the reaction MoO2Br2(g) + 4 BH3(g) → Mo(s) + 2 BH2Br(g) + 2 BH2OH(g) + H2(g) was studied in r2SCAN+rVV10//rev-vdW-DF2 (remark: this method missed its lab check, putting depositions too far uphill), where its reaction energy from total electronic energies equals -4.05 eV, its Gibbs free energy change at 200 °C for gaseous reactants and products each at 1 bar equals -3.81 eV, its Gibbs free energy change at 300 °C for gaseous reactants and products each at 1 bar equals -3.81 eV and its Gibbs free energy change at 400 °C for gaseous reactants and products each at 1 bar equals -3.80 eV. Within RPBE//rev-vdW-DF2, the reaction Ir(CH2CHCHCH2)Cp(g) + 9 NH3(g) → Ir(s) + 9 HCN(g) + 29/2 H2(g) (remark: this method missed its lab check, putting depositions too far uphill) is found to have a reaction energy from total electronic energies of 16.59 eV, a Gibbs free energy change at 200 °C for gaseous reactants and products each at 1 bar of 4.64 eV, a Gibbs free energy change at 300 °C for gaseous reactants and products each at 1 bar of 2.84 eV and a Gibbs free energy change at 400 °C for gaseous reactants and products each at 1 bar of 0.99 eV. Within RPBE//rev-vdW-DF2, the reaction 1/2 [RhCl(CO)2]2(g) + HCHO(g) → Rh(s) + 3 CO(g) + 1/2 H2(g) + HCl(g) (remark: this method missed its lab check, putting depositions too far uphill) is found to have a reaction energy from total electronic energies of 2.01 eV, a Gibbs free energy change at 200 °C for gaseous reactants and products each at 1 bar of -0.22 eV, a Gibbs free energy change at 300 °C for gaseous reactants and products each at 1 bar of -0.62 eV and a Gibbs free energy change at 400 °C for gaseous reactants and products each at 1 bar of -1.03 eV. the reaction Ru(acac)2(CO)2(g) + 2 SiH4(g) → Ru(s) + 2 SiH3OC(CH3)(CHC(CH3)(O))(g) + 1/2 C2H4(g) + CO2(g) (acac: acetylacetonate) was studied in r2SCAN+rVV10//rev-vdW-DF2 (remark: this method missed its lab check, putting depositions too far uphill), where its reaction energy from total electronic energies equals -0.90 eV, its Gibbs free energy change at 200 °C for gaseous reactants and products each at 1 bar equals -1.21 eV, its Gibbs free energy change at 300 °C for gaseous reactants and products each at 1 bar equals -1.31 eV and its Gibbs free energy change at 400 °C for gaseous reactants and products each at 1 bar equals -1.41 eV. the reaction Ti(N(CH3)2)4(g) + Al(C2H5)3(g) → TiAl(s) + 2 HN(CH3)2(g) + 2 CH3NCH2(g) + 3 C2H4(g) + 3/2 H2(g) was studied in rev-vdW-DF2 (remark: this method missed its lab check, putting depositions too far uphill), where its reaction energy from total electronic energies equals 6.02 eV, its Gibbs free energy change at 200 °C for gaseous reactants and products each at 1 bar equals 1.21 eV, its Gibbs free energy change at 300 °C for gaseous reactants and products each at 1 bar equals 0.33 eV and its Gibbs free energy change at 400 °C for gaseous reactants and products each at 1 bar equals -0.54 eV. Within optB88-vdW//rev-vdW-DF2, the reaction Mo((CH3)3CN)2(N(CH3)2)2(g) + 4 SiH2I2(g) → MoSi2(s) + 2 CH3C(CH2)CH3(g) + 2 SiI4(g) + 2 CH3NCH2(g) + 6 H2(g) + N2(g) (remark: this method missed its lab check, putting depositions too far uphill) is found to have a reaction energy from total electronic energies of 2.67 eV, a Gibbs free energy change at 200 °C for gaseous reactants and products each at 1 bar of -2.99 eV, a Gibbs free energy change at 300 °C for gaseous reactants and products each at 1 bar of -3.99 eV and a Gibbs free energy change at 400 °C for gaseous reactants and products each at 1 bar of -5.00 eV.